{"formula": "InSe", "sg": "Pnnm", "case": "(001) surface, 12.4 Å film", "xc": "LDA", "remark": "doubtful: it includes the strain energy of another functional's geometry", "surface formation energy [J/m2]": 0.69}
{"formula": "orthorhombic Ag3 Br1 Cl2(100)", "sg": "Immm", "case": "thickness t = 4.0 Å", "xc": "PBE", "surface formation energy [J/m2]": 0.07}
{"formula": "NiCu", "sg": "P4/nmm", "case": "(001) surface, 14.1 Å film", "xc": "WC", "remark": "doubtful: it includes the strain energy of another functional's geometry", "surface formation energy [J/m2]": 1.85}
{"formula": "rhombohedral ordered In0.4Al0.6Sb(11-20)", "sg": "R3m", "case": "thickness t = 6.8 Å", "xc": "MACE-MPA-0 (machine-learned potential)", "surface formation energy [J/m2]": 0.43}
{"formula": "CuAu-I-type PtMn(101)", "case": "thickness t = 8.9 Å", "xc": "r²SCAN", "remark": "not the ground state", "surface formation energy [J/m2]": 1.51}
{"formula": "rhombohedral Cu1 Nb1 O3(11-20)", "sg": "R-3c", "case": "thickness t = 10.3 Å", "xc": "AM05", "remark": "doubtful: it includes the strain energy of another functional's geometry", "surface formation energy [J/m2]": 0.81}
{"formula": "monoclinic ordered NiGe0.5Si0.5(001)", "sg": "P21", "case": "thickness t = 14.1 Å", "xc": "PET-OMat-S (machine-learned potential)", "surface formation energy [J/m2]": 0.68}
{"formula": "GaAlN2", "sg": "R3m", "case": "(11-20) surface, 9.4 Å film", "xc": "PET-OMat-S (machine-learned potential)", "surface formation energy [J/m2]": 1.99}
{"formula": "monoclinic ordered Cd0.75Zn0.25O(010)", "sg": "C2/m", "case": "thickness t = 4.9 Å", "xc": "MACE-MPA-0 (machine-learned potential)", "surface formation energy [J/m2]": 1.13}
{"formula": "tetragonal ordered In0.25Al0.75As(100)", "sg": "I4/mmm", "case": "thickness t = 10.7 Å", "xc": "PBEsol", "surface formation energy [J/m2]": 0.41}
{"formula": "tetragonal Au4 I1 N1(100)", "sg": "I-4m2", "case": "thickness t = 7.2 Å", "xc": "PET-MAD-S 1.6 (machine-learned potential)", "surface formation energy [J/m2]": -0.11}
{"formula": "orthorhombic B1 Ni1(001)", "sg": "Cmcm", "case": "thickness t = 8.9 Å", "xc": "PBE", "surface formation energy [J/m2]": 2.48}
{"formula": "Cs2O", "sg": "R-3m", "case": "(11-20) surface, 10.7 Å film", "xc": "PBEsol", "remark": "doubtful: it includes the strain energy of another functional's geometry", "surface formation energy [J/m2]": 0.18}
{"formula": "orthorhombic S4 Sn1 Ti1(110)", "sg": "Imma", "case": "thickness t = 5.1 Å", "xc": "MACE-MPA-0 (machine-learned potential)", "surface formation energy [J/m2]": 0.29}
{"formula": "hexagonal VSi2(0001)", "case": "thickness t = 10.6 Å", "xc": "r²SCAN", "remark": "doubtful: it includes the strain energy of another functional's geometry", "surface formation energy [J/m2]": 2.11}
{"formula": "tetragonal Ag1 Ti2(001)", "sg": "I4/mmm", "case": "thickness t = 11.8 Å", "xc": "LDA", "surface formation energy [J/m2]": 3.04}
{"formula": "WMoSi4", "sg": "Cmmm", "case": "(100) surface, 9.1 Å film", "xc": "PBEsol", "surface formation energy [J/m2]": 2.49}
{"formula": "rhombohedral ordered Ba0.5Ca0.5F2(11-20)", "sg": "R-3m", "case": "thickness t = 4.2 Å", "xc": "PW91", "remark": "doubtful: it includes the strain energy of another functional's geometry", "surface formation energy [J/m2]": 0.44}
{"formula": "monoclinic Cu5 Ni1(010)", "sg": "C2/m", "case": "thickness t = 15.1 Å", "xc": "SevenNet-0 (machine-learned potential)", "surface formation energy [J/m2]": 1.54}
{"formula": "anatase TiO2(110)", "sg": "I41/amd", "case": "thickness t = 8.0 Å", "xc": "Buckingham (force field)", "surface formation energy [J/m2]": 2.20, "measured": "TiO2 (anatase, I41/amd): mean surface energy = 0.74 J/m² (anhydrous surface)"}
{"formula": "L12 ZnPt3(111)", "case": "thickness t = 4.5 Å", "xc": "PBE", "surface formation energy [J/m2]": 1.48}
{"formula": "orthorhombic Sn1 Ti2 Zn1(110)", "sg": "Pmmm", "case": "thickness t = 4.7 Å", "xc": "PBE", "surface formation energy [J/m2]": 1.33}
{"formula": "monoclinic HfO2", "sg": "P21/c", "case": "(010) surface, 10.3 Å film", "xc": "MACE-MPA-0+D3(BJ) (machine-learned potential)", "surface formation energy [J/m2]": 2.81}
{"formula": "monoclinic Ag1 Al5(100)", "sg": "C2/m", "case": "thickness t = 21.0 Å", "xc": "MACE-MPA-0 (machine-learned potential)", "surface formation energy [J/m2]": 0.71}